First-principles data

- ZrGeO4 (C2/m), (100) surface, 11.2 Å film: PBEsol average nearest-neighbor distance 1.860 Å, film thickness measured between the outermost atomic centers 9.622 Å, shortest nearest-neighbor distance 1.743 Å
- CdGa4As4S (R3m, No. 160), (11-20) facet, 4.0 Å thick: r2SCAN average nearest-neighbor distance 2.369 Å, film thickness measured between the outermost atomic centers 2.530 Å, shortest nearest-neighbor distance 2.246 Å